{"formula": "D023 HfAl3", "sg": "I4/mmm", "xc": "r²SCAN+rVV10, from the Fermi surface", "average plasma frequency [eV]": 4.67}
{"formula": "ScInSi2Se6", "sg": "#146", "xc": "r²SCAN+rVV10", "theoretical E_P at the smallest direct gap [eV]": 0.45, "theoretical blueshift of the optical absorption onset from the electronic band gap [eV]": 0.25}
{"formula": "ZrBrCl", "sg": "#160", "xc": "HSE06", "theoretical E_g [eV]": 1.3}
{"formula": "Y3Zn11", "sg": "Immm", "xc": "r2SCAN", "ΔE_f [eV per atom]": -0.4}
{"formula": "MgCoRh2", "sg": "#225", "xc": "r2SCAN", "max. atomic moment [μ_B]": 2.44, "μ_0M [T]": 0.81, "abs(P(E_F)) [%]": 81, "lowest energy among non-FM spin configurations, referenced to FM [meV per magnetic atom]": 59.6}
{"formula": "PbThSe", "sg": "I4/mmm", "xc": "r2SCAN", "mass density [g/cc]": 10.37, "ΔE vs. competing phases [meV per atom]": -26, "cohesion energy [eV per atom]": 5.03, "density of states at the Fermi energy [per eV per atom]": 0.28}
{"formula": "Rb2LiScF6", "sg": "P4/mmm", "xc": "HSE06", "theoretical minimum direct band gap [eV]": 7.20}
{"formula": "Hf2C", "sg": "R-3m", "xc": "PBEsol", "phonon-limited electrical resistivity at 300 K in the lowest-resistivity direction [micro-ohm cm]": 20.73, "ratio of the largest to the smallest principal resistivity": 1.55, "Ziman resistivity ρ_e-ph at T = 77 K [micro-ohm cm]": 3.46, "temperature coefficient of the phonon-limited resistivity at 300 K [% per K]": 0.39, "Drude relaxation time at 300 K [fs]": 12.2, "ħω_p (PBEsol) [eV]": 4.13}
{"formula": "Ba(N3)Cl", "sg": "#11", "xc": "r²SCAN+rVV10", "theoretical E_g [eV]": 4.5}
{"formula": "ReAlSi", "sg": "Fmm2", "xc": "r2SCAN", "ΔE_f [eV per atom]": -0.5}
{"formula": "Ba4BiS5", "sg": "#87", "xc": "r²SCAN+rVV10", "mass density [g/cc]": 4.93, "ΔE vs. competing phases [meV per atom]": 111, "cohesion energy [eV per atom]": 4.62, "density of states at the Fermi energy [per eV per atom]": 0.20}
{"formula": "Cs2PdI6", "sg": "#139", "xc": "r²SCAN+rVV10", "magnetization M [μB per atom]": 0.0}